OFR2 predicts that AlScMgO$_{4}$ [Imma] has a mixing energy relative to MgAl$_{2}$O$_{4}$ and MgSc$_{2}$O$_{4}$ in the Fd$\bar{3}$m structure of 49.83 meV atom⁻¹.